| Formula | Space group | System | Functional | Remark | Result |
|---|---|---|---|---|---|
| Nb4O5 | P42/nmc, tetragonal | Fe substituting for Nb, substituted fraction x = 1/16 | HSE06 | doubtful: the cells may be in different spin or electronic states, so their differences needn't come from the stated change | DOS near EF (about ±0.4 eV) 0.055 states/eV per atom |
| hcp ruthenium metal | P63/mmc, hexagonal | Y substitutional, substituted fraction x = 1/36 | PBEsol | - | DOS near EF (about ±0.4 eV) 0.849 states/eV per atom |
| CaC12 | P6/mmm, hexagonal | 2D form, 1-layer-thick film | HSE06+D3(BJ) | doubtful: it includes the strain energy of another functional's geometry | ΔEf 0.0 eV/atom |
| Cr9Li2Si16 | P1 | close pair | r2SCAN | - | total spin moment per cell 6 μB; largest single-site spin moment (m_max) 1.353 μB; pairwise interaction energy ΔE_int (positive = repulsive) 0.027 eV |
| CrGe2F6 | P-1, triclinic | 2D form, number of layers: 2 | r2SCAN+rVV10 | - | largest single-site spin moment (m_max) 3.326 μB |
| NbFeNiGa | I-4m2, tetragonal | - | PET-OMat-S (machine-learned potential) | - | V/N 13 Å³ per atom |
| Hf2Sn2S7Se | Pm | neutral S vacancy (site 6 of 7), 24-atom cell, from the pure elements | rVV10 | - | defect formation energy 1.7 eV |
| ordered MnNi6In0.5Ga0.5 | I4/mmm, tetragonal | - | r2SCAN | - | density ρ 8.970 g/cm³; average nearest-neighbor distance ⟨dNN⟩ 2.504 Å; unit cell dimension a 5.104 Å; unit-cell parameter c 14.20 Å; mean interatomic distance between gallium and its 12 nearest neighbouring atoms 2.534 Å; mean interatomic distance between indium and its 12 nearest neighbouring atoms 2.580 Å |
| FeAlF6 | R-3, rhombohedral | neutral Al monovacancy, periodic cell with 32 atoms | PBEsol | - | total spin moment per cell 17 μB; largest single-site spin moment (m_max) 4.076 μB |
| ZrSn3O8 | I-42m, tetragonal | - | rigid-ion Morse (force field) | - | V/N 11 Å³ per atom |
| YbNi2 | Fd-3m, cubic | neutral Ni antisite on the Yb site, periodic cell with 24 atoms | PBEsol | - | spin polarization near EF -13.91 %; largest single-site spin moment (m_max) 0.167 μB |
| Y3Ir2In4 | P-6, hexagonal | Au substituting for Ir (next to 3 In and 6 Y), dopant: Au, 16.7% | r2SCAN | doubtful: the k-mesh, or the interpolation on it, may be too coarse | unit cell dimension a 7.725 Å; unit-cell parameter c 3.965 Å |
| MgFe4Rh5 | P4/mmm, tetragonal | - | PBEsol | - | DOS near EF (about ±0.2 eV) 0.721 states/eV per atom; spin polarization near EF -62.23 %; Voigt–Reuss–Hill shear modulus 88.79 GPa; VRH Young's modulus 230.9 GPa; stiffness matrix element C11 276.8 GPa; stiffness matrix element C12 159.0 GPa |
| ZrTa7C4 | P3m1, trigonal | - | r2SCAN | - | B0 252 GPa |
| Sc2HfB6 (10-10) | P6/mmm, hexagonal | slab thickness = 9.4 Å | HSE06 | - | computed band-gap energy 0.0 eV |
| BaGa5 (11-20) | P6/mmm, hexagonal | slab thickness = 9.1 Å | PBEsol | doubtful | DOS near EF (about ±0.2 eV) 0.471 states/eV per atom |